Sr3Ga2O6 in I4/mmm, La on Sr's site, site 2a at 0 0 0, in the growth that favours it most by r2SCAN with HSE06 band edges → charge-state +1 formation energy (EF at the VB maximum) -2.62 eV, charge-state 0 formation energy (EF at the VB maximum) 0.21 eV
beryllium monosulfide in R3m, Li interstitial defect (Liᵢ), growth conditions most conducive to defect formation by r2SCAN with HSE06 band edges → charge-state +1 formation energy (EF at the VB maximum) -1.21 eV, charge-state 0 formation energy (EF at the VB maximum) 2.75 eV
Cd3SeS2 in Fdd2, interstitial H, in the growth that favours it most by r2SCAN+rVV10 with HSE06 band edges (remark: further charges may be stable) → charge-state +1 formation energy (EF at the VB maximum) 0.30 eV, charge-state -1 formation energy (EF at the VB maximum) 3.84 eV
Cd4Te3Se in Pmm2, Li on Cd's site, site 1b at 0 0.5 0.04, in the growth that favours it most by r2SCAN+rVV10 with HSE06 band edges (remark: further charges may be stable) → charge-state 0 formation energy (EF at the VB maximum) 0.89 eV, charge-state -1 formation energy (EF at the VB maximum) 0.99 eV
ordered Cd₀.₅Zn₀.₅Se in R3m, H interstitial defect (Hᵢ), growth conditions most conducive to defect formation by r2SCAN+rVV10 with HSE06 band edges → charge-state +1 formation energy (EF at the VB maximum) 0.80 eV, charge-state -1 formation energy (EF at the VB maximum) 3.42 eV
AgFSSr in P4/nmm, O incorporated on the F sublattice (OF), growth conditions most conducive to defect formation by r2SCAN with HSE06 band edges (remark: further charges may be stable; The perfect crystal gains by a distortion that a defect or a carrier set off in another calculation, so it is probably unstable at 0 K, and these numbers are for the undistorted form) → charge-state 0 formation energy (EF at the VB maximum) 1.93 eV, charge-state -1 formation energy (EF at the VB maximum) 2.22 eV
GaNi₂SbTi₂ in I4̄2d, O incorporated on the Sb sublattice (OSb), growth conditions most conducive to defect formation by r2SCAN with HSE06 band edges → charge-state +1 formation energy (EF at the VB maximum) 5.00 eV, charge-state -1 formation energy (EF at the VB maximum) 5.87 eV, charge-state -2 formation energy (EF at the VB maximum) 6.61 eV, charge-state -3 formation energy (EF at the VB maximum) 7.55 eV
magnesium scandium sulfide thiospinel, S interstitial (Sᵢ), growth conditions most conducive to defect formation by r2SCAN with HSE06 band edges → charge-state +2 formation energy (EF at the VB maximum) 0.47 eV, charge-state +1 formation energy (EF at the VB maximum) 0.84 eV, charge-state 0 formation energy (EF at the VB maximum) 1.34 eV, charge-state -1 formation energy (EF at the VB maximum) 4.40 eV, charge-state -2 formation energy (EF at the VB maximum) 6.56 eV